Calculated properties

PBE+D3 predicts that the (11-20) surface of PbCdS2 (lead cadmium sulfide) (R-3m, #166) (6.0 Å slab) has a γ_surf of 0.70 J/m².
DFT-PBE predicts that a (001)-oriented clinopyroxene MgGeO3 surface (C2/c, #15) (10.3 Å slab) has a γ_surf of 1.15 J/m².
DFT-PBE gives a neutral arsenic monovacancy (V_As) in ordered NbAs0.5P0.5 (Imm2, #44) (biaxially strained by +2% in the (001) plane (tetragonal {001}), cell of 36 atoms, relative to the elemental phases) an E_form of 3.95 eV.
PW91 predicts that Ca2SnO4 (calcium tin oxide) (Pbam, #55) (remark: doubtful: it includes the strain energy of another functional's geometry) has a formation energy per atom of -2.57 eV/atom.
optB88-vdW gives a (11-20)-oriented ordered In0.5Al0.5Sb surface (P3m1, #156) (4.5 Å slab) an ionization potential (IP) of 5.26 eV.
DFT-PBE predicts that RbKH2In2B2P4O18 (P1) has a crystal density of 3.413 g/cm³, an avg. NN distance rNN of 1.577 Å, a cell length a of 5.384 Å, a lattice parameter b of 8.485 Å, a length of lattice vector c of 8.552 Å and a mean separation ⟨d⟩ between potassium and its 10 closest neighbors of 3.047 Å.
DFT-PBEsol predicts that a (001)-oriented B20 MnSi surface (4.5 Å slab) has a calculated band gap Eg of 0.00 eV. Measurements on bulk MnSi (P213) find a band gap of 0 eV (a metal, no gap).
DFT-PBE predicts that a (010)-oriented GaAl2PAs2 surface (Imm2, #44) (6.0 Å slab) has an electron affinity χ of 4.86 eV.
DFT-PBE predicts that a (110)-oriented L21 Co2FeAl surface (6.0 Å slab) has a net magnetic moment μ of 1.21 μB/atom.
GFN1-xTB (tight binding) predicts that ordered Ge0.375Si0.625 (Pm, #6) has a bulk modulus B0 of 79 GPa.
hybrid DFT (HSE06) predicts that ordered InAl0.5Ga0.5O3 (R3, #146) has a calculated band gap Eg of 3.98 eV.
DFT-PBE predicts that the (11-20) surface of CaHfO2F2 (R3m) (3.7 Å film) (remark: doubtful) has a calculated band gap Eg of 4.12 eV.